Calculated properties

Formula	Symmetry	Case	Theory	Remark	Result
Y5Si3	I4/mcm	-	rMS-RPBEl	-	electronic density of states near the Fermi level (within about 0.4 eV) 1.044 states/eV per atom
delafossite PdCoO2	-	tellurium dopant on a cobalt site, 1 in 7	DFT (PBEsol)	-	electronic density of states near the Fermi level (within about 0.4 eV) 0.474 states/eV per atom
YbH2O2Cl	P2_1/m	selenium dopant on a chlorine site, 1 in 4	OFR2	-	electronic density of states near the Fermi level (within about 0.4 eV) 0.119 states/eV per atom
La4Si3	I-43d	neutral missing silicon atom, 28-atom cell	HSE06 hybrid DFT	-	electronic density of states near the Fermi level (within about 0.4 eV) 0.580 states/eV per atom
Au8Cu7Mo	Fmmm	close pair	r2SCAN+SOC	-	electronic density of states near the Fermi level (within about 0.4 eV) 0.375 states/eV per atom
Ca2TiVO6	C2/m	neutral missing calcium atom, 40-atom cell	HSE06 hybrid DFT	-	electronic density of states near the Fermi level (within about 0.4 eV) 0.001 states/eV per atom; M_tot per cell 2 μ_B; max. atomic spin moment m_s 0.777 μ_B
θ-TaN	P-6m2	H substituting for N, 12.5% H	AM05	-	electronic density of states near the Fermi level (within about 0.4 eV) 0.336 states/eV per atom
TiW7	P-4m2	-	r2SCAN+SOC	-	electronic density of states near the Fermi level (within about 0.4 eV) 0.602 states/eV per atom
KOsOBr4	-	nanosheet	r2SCAN+rVV10	-	electronic density of states near the Fermi level (within about 0.4 eV) 0.629 states/eV per atom
Ca2Pt5P2	P4/mmm	hafnium dopant on a calcium site (16-fold site), 1 in 8	DFT (PBEsol)	-	electronic density of states near the Fermi level (within about 0.4 eV) 0.292 states/eV per atom
Ta3Sn	Pm-3n	Au substituting for Sn, 1 in 8	optB88-vdW	-	electronic density of states near the Fermi level (within about 0.4 eV) 1.011 states/eV per atom
Hf3Zr2CN4	C2/m	W substituting for Zr, 1 in 6	r2SCAN meta-GGA	-	electronic density of states near the Fermi level (within about 0.4 eV) 0.301 states/eV per atom
SrCa3Rh	R-3m	cadmium dopant on a calcium site, 1 in 21	HISS	-	electronic density of states near the Fermi level (within about 0.4 eV) 0.611 states/eV per atom
CdYCu	P-62m	-	DFT-LDA	-	electronic density of states near the Fermi level (within about 0.4 eV) 0.720 states/eV per atom; maximum zone-centre phonon frequency ω_max of the modelled cell 198.2 cm-1
Ti3Nb2Ru6Al	Pmm2	neutral missing titanium atom (next to 1 Al, 1 Nb, 8 Ru and 4 Ti), 24-atom cell	HSE06 hybrid DFT	doubtful: the average over energy may be far from the value at the Fermi level itself, and can even change the other way	electronic density of states near the Fermi level (within about 0.4 eV) 0.234 states/eV per atom
NbMo2Pt	P42/mmc	neutral Mo vacancy, 32-atom cell	DFT (PBEsol)	-	electronic density of states near the Fermi level (within about 0.4 eV) 1.066 states/eV per atom
Ba3Ta4O12	Im-3m	niobium dopant on a tantalum site, 1 in 8	r2SCAN+SOC	-	electronic density of states near the Fermi level (within about 0.4 eV) 0.178 states/eV per atom
Hf5Ga3	P6_3/mcm	-	optB88-vdW	-	electronic density of states near the Fermi level (within about 0.4 eV) 0.734 states/eV per atom
Ba2In4GeSn3	P-4m2	-	HSE06 hybrid DFT	-	electronic density of states near the Fermi level (within about 0.4 eV) 0.291 states/eV per atom
Pt7Cu	Fm-3m	magnesium dopant on a copper site, 1 in 4	MS1	-	electronic density of states near the Fermi level (within about 0.4 eV) 1.065 states/eV per atom
CrAl5	C2/c	-	r2SCAN meta-GGA	-	electronic density of states near the Fermi level (within about 0.4 eV) 0.349 states/eV per atom
TaVFe	Imma	-	AM05	-	electronic density of states near the Fermi level (within about 0.4 eV) 1.200 states/eV per atom
modified-fluorite ruthenium dioxide	-	selenium dopant on a ruthenium site, 6.25% Se	DFT (PBEsol)	-	electronic density of states near the Fermi level (within about 0.4 eV) 0.515 states/eV per atom
TaRh4Al5	P4/mmm	Zn substituting for Al (site 1 of 3), 1 in 20	r2SCAN+rVV10	-	electronic density of states near the Fermi level (within about 0.4 eV) 0.269 states/eV per atom